Calculated properties

## 5-coordinated surface site of ScF3 (100), reaction Sc(PEt3)* + 3 F* → Sc vacancy + ScF3(PEt3)(g) at a top Sc atom (originally bonded to 5 F), 1.62 nm² slab cell
HSE06-D3(BJ)//r2SCAN+rVV10 results
remark: not checked against measurements; includes a rearrangement of the surface; the vacancy's form may be peculiar to r2SCAN+rVV10
etch product desorption energy: 6.23 eV

## clean (0001) face of hexagonal-phase La2O3, reaction LaCl3(py)* + 3 H* (on O) → La vacancy holding 3 H + LaCl3(py)(g) (py = pyridine) at a top La atom (originally bonded to 6 O), 1.20 nm² slab cell
HSE06-D3(BJ)//r2SCAN+rVV10 results
remark: not checked against measurements; a state may be metastable
etch product desorption energy: 5.05 eV